Crystal; Case; Functional; Remark; E_seg^FS (substitutional site in bulk Mo → as-cleaved surface site, negative = bound) [eV]
Nb at the Σ17 (530)[001] symmetric tilt grain boundary in bcc Mo; one solute atom per 0.87 nm²; r²SCAN; not checked against measurements; -0.14